{"compound": "Pnma ScAlO3(100) on F-43m InP(110)", "method": "r2SCAN+rVV10", "separation work [J m-2]": 0.611, "shortest nearest-neighbor distance across the interface [angstrom]": 1.69, "interfacial dipole [eV]": -0.883}